Computed values

rock-salt HgTe [Fm-3m] / WC / density of electronic states g(E) within roughly 0.2 eV on either side of the Fermi level 0.563 states/eV per atom / mean carrier speed at the Fermi energy 8.462 10⁵ m/s
Ta2Ir [I4/mmm], ε_[001] = -1%, uniaxial / r²SCAN / density of electronic states g(E) within roughly 0.2 eV on either side of the Fermi level 0.962 states/eV per atom / mean carrier speed at the Fermi energy 3.561 10⁵ m/s / E(ε) − E(0) 1.245 meV/atom / σ (uniaxial, tension positive) -2.107 GPa
Fe2Rh4InGa [P4/mmm] / r²SCAN / density of electronic states g(E) within roughly 0.2 eV on either side of the Fermi level 0.377 states/eV per atom / electron spin polarization in an energy window around E_F -39.33 % / largest single-site spin moment (m_max) 3.322 μB
Ni2Co7 [Immm] / N12 / density of electronic states g(E) within roughly 0.2 eV on either side of the Fermi level 1.139 states/eV per atom / electron spin polarization in an energy window around E_F -75.28 % / largest single-site spin moment (m_max) 1.588 μB
Co3IrNi2 [P2/m] / GGA-PBEsol / density of electronic states g(E) within roughly 0.2 eV on either side of the Fermi level 1.201 states/eV per atom / electron spin polarization in an energy window around E_F -51.27 % / polycrystalline shear modulus in the Voigt-Reuss-Hill approximation 134.7 GPa / Young's modulus (Voigt–Reuss–Hill average) 342.9 GPa / largest single-site spin moment (m_max) 1.655 μB / Poisson's ratio (Hill) 0.273
ScPtCuGa [F-43m] / DFT-LDA / density of electronic states g(E) within roughly 0.2 eV on either side of the Fermi level 0.474 states/eV per atom / mean carrier speed at the Fermi energy 5.561 10⁵ m/s
Ta3W3Ru2 [Immm] / r2SCAN+rVV10 / density of electronic states g(E) within roughly 0.2 eV on either side of the Fermi level 0.964 states/eV per atom
Y2W [I4/mmm] / AM05 / density of electronic states g(E) within roughly 0.2 eV on either side of the Fermi level 1.420 states/eV per atom / mean carrier speed at the Fermi energy 3.465 10⁵ m/s
Sn4HgSe5 [I4/mmm] / r²SCAN / density of electronic states g(E) within roughly 0.2 eV on either side of the Fermi level 0.228 states/eV per atom
Pt4NiCu5 [P4/mmm], +2% biaxial strain in the (001) plane / DFT-LDA (remark: doubtful) / density of electronic states g(E) within roughly 0.2 eV on either side of the Fermi level 1.132 states/eV per atom / electron spin polarization in an energy window around E_F -15.01 % / largest single-site spin moment (m_max) 0.209 μB
Lu5CSe4 [I4], lattice fixed to that of La5CSe4 / AM05 / density of electronic states g(E) within roughly 0.2 eV on either side of the Fermi level 0.665 states/eV per atom
Fe5Sn [P4/mmm] / DFT-LDA / density of electronic states g(E) within roughly 0.2 eV on either side of the Fermi level 0.798 states/eV per atom / electron spin polarization in an energy window around E_F -34.04 % / largest single-site spin moment (m_max) 2.589 μB
Mg2NiAg [Fm-3m] / AM05 / density of electronic states g(E) within roughly 0.2 eV on either side of the Fermi level 0.434 states/eV per atom / mean carrier speed at the Fermi energy 7.871 10⁵ m/s
Pt4AuNi5 [P4/mmm] / GGA-PBEsol / density of electronic states g(E) within roughly 0.2 eV on either side of the Fermi level 1.480 states/eV per atom / electron spin polarization in an energy window around E_F -47.10 % / largest single-site spin moment (m_max) 0.700 μB / μ_orb of the most magnetic element 0.018 μB / polycrystalline shear modulus in the Voigt-Reuss-Hill approximation 95.22 GPa / Young's modulus (Voigt–Reuss–Hill average) 252.0 GPa
Ta3B2 [P4/mbm], -1.5% biaxial strain in the (110) plane / SG4 / density of electronic states g(E) within roughly 0.2 eV on either side of the Fermi level 0.266 states/eV per atom / E(ε) − E(0) 10.02 meV/atom / ⟨σ_∥⟩ (tension positive) -8.816 GPa
Nb4Ni3Rh [Pmmm] / HSE / density of electronic states g(E) within roughly 0.2 eV on either side of the Fermi level 0.663 states/eV per atom
Hf3Ni3Ge2Si [P-62m] / r²SCAN / density of electronic states g(E) within roughly 0.2 eV on either side of the Fermi level 0.452 states/eV per atom
ZrFeRhGa [F-43m] / vdW-DF3-opt1 / density of electronic states g(E) within roughly 0.2 eV on either side of the Fermi level 0.168 states/eV per atom / mean carrier speed at the Fermi energy 2.907 10⁵ m/s
CoPd2PtS6 [R-3] / HISS / density of electronic states g(E) within roughly 0.2 eV on either side of the Fermi level 0.312 states/eV per atom
Hf4Ru5Zn [P4/mmm] / r2SCAN+SOC / density of electronic states g(E) within roughly 0.2 eV on either side of the Fermi level 0.340 states/eV per atom
Mn6ZnSn [P-6m2], on the lattice of Mn6ZnGe / r²SCAN / density of electronic states g(E) within roughly 0.2 eV on either side of the Fermi level 0.953 states/eV per atom / electron spin polarization in an energy window around E_F 0.83 % / largest single-site spin moment (m_max) 2.087 μB
PdCuSn [P4/nmm] / PBEsol+SOC / density of electronic states g(E) within roughly 0.2 eV on either side of the Fermi level 0.426 states/eV per atom
CaRu2BSi2 [P4/mmm] / DFT-LDA / density of electronic states g(E) within roughly 0.2 eV on either side of the Fermi level 0.337 states/eV per atom
Au3In2 [Fddd] / r²SCAN / density of electronic states g(E) within roughly 0.2 eV on either side of the Fermi level 0.290 states/eV per atom